Calculated properties

a regular Si-O bond near the interface of nitrided SiO2 on 4H-SiC(11-20) (0.7 Å into the amorphous SiO2 from interface 1, total charge 0, reaction: Si-O + H2O → Si-OH + H-O) was studied in r²SCAN+rVV10 (remark: one path at one site in one model; may include a change elsewhere in the stack; not checked against measurements), where its energy of the initial state relative to the neutral site alone and H2O in the gas equals 0.42 eV, its energy of the transition state relative to the neutral site alone and H2O in the gas equals 1.66 eV and its energy of the final state relative to the neutral site alone and H2O in the gas equals 1.35 eV. Within r²SCAN+rVV10, V_O near the interface of orthorhombic Hf0.5Zr0.5O2 with its (100) face on amorphous SiO2 (1.8 Å into the amorphous SiO2 from interface 1, total charge 0, reaction: Si-Si + H2O → Si-OH + H-Si) (remark: one path at one site in one model; the bonds that change differ from those named; not checked against measurements) is found to have an energy of the initial state relative to the neutral site alone and H2O in the gas of -1.01 eV, an energy of the transition state relative to the neutral site alone and H2O in the gas of 1.14 eV and an energy of the final state relative to the neutral site alone and H2O in the gas of -0.65 eV. an O vacancy near the SiO2/Si0.75Ge0.25(001) interface, with Si0.75Ge0.25 strained to Si (5.7 Å into the amorphous SiO2 from interface 1, total charge 0, reaction: Si-Si + H2O → Si-OH + H-Si) was studied in HISS (remark: one path at one site in one model; not checked against measurements), where its energy of the initial state relative to the neutral site alone and H2O in the gas equals -0.23 eV, its energy of the transition state relative to the neutral site alone and H2O in the gas equals 0.96 eV and its energy of the final state relative to the neutral site alone and H2O in the gas equals -2.43 eV. Within DFT-r2SCAN, a regular silicon-silicon bond near the interface of SiO2 with (001) silicon (structural model 3) (1.6 Å into the Si from interface 1, total charge 0, reaction: Si-Si + H2O → Si-OH + H-Si) (remark: one path at one site in one model; may include a change elsewhere in the stack; not checked against measurements) is found to have an energy of the initial state relative to the neutral site alone and H2O in the gas of -0.04 eV, an energy of the transition state relative to the neutral site alone and H2O in the gas of 2.89 eV and an energy of the final state relative to the neutral site alone and H2O in the gas of -0.33 eV. Within RPBE, vacant O site near the junction of Si4O5N2 with the (001) surface of Si (0.3 Å into the amorphous Si4O5N2 from interface 1, total charge 0, reaction: Si-Si + H2O → Si-OH + H-Si) (remark: one path at one site in one model; an end point may not be fully relaxed; the path dips below its start; not checked against measurements) is found to have an energy of the initial state relative to the neutral site alone and H2O in the gas of 1.71 eV. Within HISS, near-interface regular Hf–O bond, a-HfO2 on a-SiO2 (2.1 Å into the amorphous HfO2 from interface 1, total charge 0, reaction: among the atoms of Hf-O + H2O, a step that breaks Hf-O, Hf-O, Hf-O and O-H and forms Hf-O, Hf-O, Hf-O, Hf-O, Hf-O and O-H) (remark: one path at one site in one model; not checked against measurements) is found to have an energy of the initial state relative to the neutral site alone and H2O in the gas of -0.30 eV and an energy of the final state relative to the neutral site alone and H2O in the gas of 1.24 eV. an O vacancy near the interface of SiO2 on the polar faces of GaN (6.1 Å into the amorphous SiO2 from interface 1, the Ga face, (0001), of GaN against SiO2, total charge 0, reaction: Si-Si + H2O → Si-OH + H-Si) was studied in RPBE (remark: one path at one site in one model; may include a change elsewhere in the stack; not checked against measurements), where its energy of the initial state relative to the neutral site alone and H2O in the gas equals 0.49 eV, its energy of the transition state relative to the neutral site alone and H2O in the gas equals 1.50 eV and its energy of the final state relative to the neutral site alone and H2O in the gas equals -1.99 eV. Within HISS, O vacancy in the vicinity of the a-InGaZnO4/a-SiO2 interface (model no. 2) (1.8 Å into the amorphous SiO2 from interface 1, total charge 0, reaction: Si-Si + H2O → Si-OH + H-Si) (remark: one path at one site in one model; the bonds that change differ from those named; may include a change elsewhere in the stack; not checked against measurements) is found to have an energy of the initial state relative to the neutral site alone and H2O in the gas of -0.34 eV and an energy of the final state relative to the neutral site alone and H2O in the gas of -2.90 eV. Within r²SCAN+rVV10, a regular Zn-O bond near the interface of amorphous HfO2 on amorphous InGaZnO4 (0.4 Å into the amorphous HfO2 from interface 1, total charge 0, reaction: Zn-O + H2O → Zn-OH + H-O) (remark: one path at one site in one model; not checked against measurements) is found to have an energy of the initial state relative to the neutral site alone and H2O in the gas of -0.87 eV, an energy of the transition state relative to the neutral site alone and H2O in the gas of 0.48 eV and an energy of the final state relative to the neutral site alone and H2O in the gas of -1.01 eV. near-interface regular Ga–O bond, a-HfO2 on a-InGa3Zn2O8 (1.6 Å into the amorphous InGa3Zn2O8 from interface 2, total charge 0, reaction: Ga-O + H2O → Ga-OH + H-O) was studied in DFT-HSE06 (remark: one path at one site in one model; not checked against measurements), where its energy of the initial state relative to the neutral site alone and H2O in the gas equals -0.13 eV, its energy of the transition state relative to the neutral site alone and H2O in the gas equals 2.07 eV and its energy of the final state relative to the neutral site alone and H2O in the gas equals 0.07 eV.